Simulation summary

r²SCAN+rVV10 run on Sn3V4O16 (C2/m) finished: self-trapping energy E_ST for electrons = 0.42 eV, electron polaron level below the CBM = 1.16 eV, E_CBM − E_level for an electron self-trapped on vanadium = 1.16 eV
r2SCAN run on Nb4Pb2C3 (R-3m) finished: crystallographic density D_x = 9.17 g/cm3, energy of cohesion = 6.47 eV/atom, DOS at the Fermi level = 0.299 per eV per atom